Computed values

monoclinic ZrO2 (P2_1/c), point defect Ni_Zr, charge +2, spin 1, about C1 symmetry, nucleus: Ni with 6 O at 1.84 to 2.00 Å, part of the defect, 1.92 Å from the atom with the most spin / HSE06 (remark: not checked against measurements; a lower, rearranged state exists) / nickel-61 quadrupolar coupling constant CQ: 13.6 MHz / EFG asymmetry (Vxx − Vyy)/Vzz: 0.80
Si, Ni_i–Zn_Si center, charge -1, spin 1/2, about Cs symmetry, nucleus: Ni with 5 Si at 2.30 to 2.34 Å and 1 Zn at 2.38 Å, part of the defect and with the most spin / PBEsol on HSE06 geometries (remark: not checked against measurements) / nickel-61 quadrupolar coupling constant CQ: 1.85 MHz
cubic Y2O3 (Ia-3), point defect Ni_Y, charge -1, spin 1, on the Y site with 6 O at a mean 2.28 Å, about S6 symmetry, nucleus: Ni with 6 O at 2.24 Å, part of the defect and with the most spin / PBEsol on HSE06 geometries (remark: not checked against measurements) / nickel-61 quadrupolar coupling constant CQ: -10.7 MHz
Si2N2O (Cmc21), Ni on Si's site, charge -1, spin 3/2, about C1 symmetry, nucleus: Ni with 1 O at 1.78 Å and 3 N at 1.87 to 1.88 Å, part of the defect and with the most spin / DD-PBE0 on HSE06 geometries (remark: not checked against measurements) / nickel-61 quadrupolar coupling constant CQ: 23.2 MHz
hexagonal La2O3 (P-3m1), Ni on La's site, charge +1, spin 2, about Cs symmetry, nucleus: Ni with 4 O at 1.86 to 1.93 Å, part of the defect and with the most spin / PBEsol on HSE06 geometries (remark: not checked against measurements; a lower, rearranged state exists) / nickel-61 quadrupolar coupling constant CQ: -23.7 MHz